Cu2InBSe4 in I-4 | DFT-PBEsol | ΔHf: -0.24 eV per atom
Rh2MgYGe2 in P-3m1, trigonal | BEEF-vdW | ΔHf: -0.75 eV per atom
Ir10CrTa in C2/m, monoclinic | DFT-HSE06 | calculated band gap: 0.00 eV
CdZnSeTe in R3m, -0.8% biaxial strain in the (10-10) plane | PET-OMAD-S (machine-learned potential) | mean atomic volume: 27.8 Å^3/atom
PtV3Hf2 in R-3m, rhombohedral | PET-OMAD-S (machine-learned potential) | second-order elastic constant C44: 78.32 GPa | VRH Poisson's ratio: 0.329 | longitudinal sound velocity vl (polycrystalline): 4.551 km s⁻¹ | speed of sound (shear waves, polycrystal): 2.297 km s⁻¹ | θD from elastic constants: 305.1 K
CoPtF6 in R-3 | TASK | maximum local spin moment: 2.826 Bohr magnetons
Na3K3O2S in Cm, monoclinic | DFT-r2SCAN | Voigt–Reuss–Hill shear modulus: 10.26 GPa | E_Hill: 26.56 GPa | maximum zone-centre phonon frequency ω_max of the modelled cell: 370.0 cm⁻¹ | mixing enthalpy with respect to P-31m K6O2S and P-31m Na6O2S: -8.306 meV/atom | VRH Poisson's ratio: 0.294 | longitudinal sound velocity vl (polycrystalline): 4.295 km s⁻¹
MgZnSSe in Cc | DFT (LDA) | mean atomic volume: 22.1 Å^3/atom
AgAuNi2 in Fm-3m, cubic | DFT-PBEsol | net spin moment: 0.12 Bohr magnetons per atom
RhSc4Mg3 in P4/mmm, tetragonal | DFT-r2SCAN | ΔHf: -0.30 eV per atom
AgBa2LiP2 in P-6m2, hexagonal | PET-MAD-S 1.6 (machine-learned potential) | K0: 47 GPa
TeOF2 in Pca21, orthorhombic | r2SCAN+D3(BJ) | calculated minimum direct band gap: 3.905 eV
ZnNiLa2 in Amm2, orthorhombic, (001) biaxial strain, ε∥ = +3%, ε⊥ = 0 | MS0 | calculated band gap: 0.00 eV
elemental barium in Im-3m, cubic, under biaxial strain of +3% in the (001) plane | PET-OMat-S (machine-learned potential) | strain energy Es: 2.837 meV/atom | mean in-plane normal stress in the tension-positive convention: 0.236 GPa
full-Heusler AlFeCo2, under biaxial strain of -2% in the (001) plane | EAM (force field) | softest optical mode frequency at q = 0 (negative if unstable): 194.4 cm⁻¹
Li2KSb in Fm-3m, cubic | DFT-r2SCAN | mean atomic volume: 23.3 Å^3/atom